Crystal	Symmetry	Method	Cohesive energy [eV per atom]
lithium strontium phosphide (LiSrP)	P-6m2, No. 187	AFQMC	3.302